{"formula": "the reaction SiI2OH* → SiIOH* + I* on Si-terminated Mo5Si3(110)", "xc": "rev-vdW-DF2", "length of the breaking Si-I bond in the transition state [angstrom]": 2.77, "modulus of the imaginary harmonic frequency of the transition structure on a rigid slab [cm^-1]": 29, "transition-state net Bader charge of the adsorbate [e]": -0.36, "ZPE correction to Ea,fwd [eV]": -0.02}
{"formula": "outward diffusive transport of hydrogen at the aluminum termination of θ-CuAl2(001)", "case": "the most weakly bound atom of an adsorbed layer of 9.6 H atoms/nm² (7 per cell), with the others left on the surface, from its most stable site 2.15 to 5 Å deep to that up to 2.15 Å deep", "xc": "r2SCAN+rVV10 on rescaled rev-vdW-DF2 geometries", "remark": "not checked against measurements; a lower minimum on the inner side makes the barrier from there higher; the saddle leads to a state with another adatom moved; not the effective barrier, as the route passes a lower minimum that would trap the atom", "saddle-point energy relative to the initial site, ZPE not included [eV]": 0.39}
{"formula": "C-type Dy2O3", "case": "Zn_Dy, on the 8a site with 6 O neighbours at a mean 2.28 Å", "xc": "DD-RSH-CAM", "remark": "this charge state isn't settled", "nearest-neighbour Zn–O distance, charge state +1 [angstrom]": 1.96, "displacement of Zn from the lattice site in charge state +1 [angstrom]": 0.48, "nearest-neighbour Zn–O distance, charge state -1 [angstrom]": 2.20, "displacement of Zn from the lattice site in charge state -1 [angstrom]": 0.05, "nearest-neighbour Zn–O distance, charge state -3 [angstrom]": 2.36, "displacement of Zn from the lattice site in charge state -3 [angstrom]": 1.10}
{"formula": "bare monoclinic WO3(001)", "case": "ordered monolayer of C6H6O (R-OH → RO* + H*, R = phenyl, H* on a surface anion), 1.84 molecules per nm², 1 per cell", "xc": "optB88-vdW on rev-vdW-DF2 geometries", "remark": "not checked against measurements; protons moved, so the layer isn't quite the equation's product", "ΔE_rxn per molecule (vs uncoated surface + gas, negative if favourable) [eV]": -1.36}
{"formula": "bilayer of ZrSSe (Se-Zr-S from the bottom) on ZrSSe (S-Zr-Se from the bottom) in AbC CaB stacking", "case": "sites lettered from the bottom, anions in capitals", "xc": "r2SCAN+rVV10", "remark": "not checked against measurements", "total energy referenced to the AbC AbC stacking order [meV per unit cell]": 83.54, "interlayer spacing d (between the facing atomic planes) [angstrom]": 3.714}
{"formula": "reactant complex (RC) for Sb(N(CH3)2)3 + H → Sb(CH3NCH2)(N(CH3)2)2 + H2, a gas-phase abstraction", "case": "doublet", "xc": "ωB97X-D3(BJ)", "C–H separation for the bond that undergoes scission in the reaction [angstrom]": 1.10, "Mayer bond index of the C-H bond that the reaction cleaves": 0.95, "H–H distance (bond formed in the reaction) [angstrom]": 2.19, "Mayer bond index for the H-H bond formed by the reaction": 0.00}
{"formula": "protonolysis reaction AlH(CH3)2(g) + CH3SH(g) → Al(CH3S)(CH3)2(g) + H2(g)", "xc": "transition-state theory with Eckart tunneling on ωB97M-V//ωB97X-D3(BJ)", "remark": "this method missed its lab check on rates; overstated, as the saddle lies below the reactants", "common logarithm of the limiting high-pressure reaction probability per collision at 100 °C": -5.3, "common logarithm of the limiting high-pressure reaction probability per collision at 200 °C": -5.3, "common logarithm of the limiting high-pressure reaction probability per collision at 300 °C": -5.3, "common logarithm of the limiting high-pressure reaction probability per collision at 400 °C": -5.2}
{"formula": "pristine GaN (10-10) facet", "case": "In atom (bonded to 3 C, and to N of the surface) of intact adsorbed InMe3, coverage 1.01 per nm²", "xc": "r2SCAN ΔSCF on r2SCAN+rVV10 geometries", "remark": "its lab check passed, but had no case like this; its calibration, in a metal, may not carry over; at best metastable, as a reacted form is lower", "EB(In 3d5/2) (adsorbate-free surface E_vac = 0, calibrated to one experimental line) [eV]": 448.66}